Task: estimate the r²SCAN result for Pt-for-Ti substitution at the TiSi2(010)/Si(001) interface, TiSi2 in the C54 phase (2D concentration of 0.67×10¹⁴ atoms per cm²) (remark: another sort of site lies lower; an idealized interface; this method failed its lab check).
Answer: shift of the electron barrier (doped less clean) 0.02 eV